Computed values

[LDA] tetragonal PtAg2Cu3 (P4mm): total density of states (TDOS) at EF = 0.300 states/eV per atom